First-principles data

a Ge dangling bond (backed by two Si and one Ge) near the interface of SiO2 on relaxed Si0.75Ge0.25(001), 0.9 Å into the Si0.75Ge0.25 from interface 1, total charge 0, reaction: Ge• + HCl → Ge-Cl + H / HISS (remark: one path at one site in one model; the released atom ends up bonded, not free; an end point may not be fully relaxed; the path dips below its end; the products have a lower arrangement; not checked against measurements) / EFS − E(DB⁰) − E(HCl, gas): 0.76 eV